First-principles data

TaNi3(010) (Pmmn) deposited on InGaAs2(100) (P-4m2) [zincblende (110)] / r2SCAN+rVV10 (remark: this method failed a lab check: work of separation) / W_sep 2.93 J m⁻²
Fd-3m NdPt2(110) on Fm-3m TaN(100) / r2SCAN+rVV10 / W_sep 2.28 J m⁻² / minimum interfacial distance 2.25 Å / ΔΦ (film relative to the substrate) 0.759 eV
Pd(100) (Fm-3m) deposited on SrS(100) (Fm-3m) / r2SCAN+rVV10 (remark: this method failed a lab check: work of separation) / W_sep 1.53 J m⁻²
TaN(10-10) (P-62m) deposited on NbAs2(10-1) (C2/m) / r2SCAN+rVV10 / W_sep 2.20 J m⁻² / minimum interfacial distance 2.52 Å